DFT results

GGA-PBEsol predicts that Sc2HfZn6 (P6/mmm, no. 191) has an energy of formation of -0.34 eV/atom.

PET-MAD-S 1.6 (machine-learned potential) gives Ta5NbCd4 (Cmmm, no. 65) an energy of formation of 0.14 eV/atom.

r2SCAN-L predicts that Ta2WSi2 (P4/mbm, no. 127) (remark: doubtful: it includes the strain energy of another functional's geometry) has an energy of formation of -0.36 eV/atom.

r2SCAN+D3(BJ) gives ZrSn3S7Se (Pm, no. 6) an energy of formation of -0.85 eV/atom.

PET-OMat-S (machine-learned potential) predicts that CdZn2STeSe (I212121) has an energy of formation of -0.44 eV/atom.

GGA-PBEsol gives LuYO4 (Cm, no. 8) an energy of formation of -3.03 eV/atom.

PET-OMat-S (machine-learned potential) predicts that Zr2NiZn3 (P63/mmc, no. 194) has an energy of formation of -0.32 eV/atom.

WC gives MnFe5PdNi3 (P4mm, no. 99) (remark: doubtful: it includes the strain energy of another functional's geometry) an energy of formation of 0.05 eV/atom.